DFT results

- C (R-3, #148): LCBOP (force field) energy relative to the diamond cubic phase 1245 meV per atom
- Ge-IV: LAK (remark: doubtful: it includes the strain energy of another functional's geometry) energy relative to the diamond cubic phase 221.0 meV per atom
- hcp Sn (P63/mmc, #194): GFN1-xTB (tight binding) energy relative to the diamond cubic phase -1190 meV per atom